Calculated properties

ZrTiB4 (space group P6/mmm), (11-20) surface, 9.3 Å film by r2SCAN+D3(BJ) -> average DOS within approximately ±0.2 eV of the Fermi level 0.433 states/eV per atom